Computed values

1. InAlO3 (#161): DFT (r2SCAN) net magnetization 0.0 μ_B/atom
2. Re2Al (#139): DFT-PBE volume 14 Å^3/atom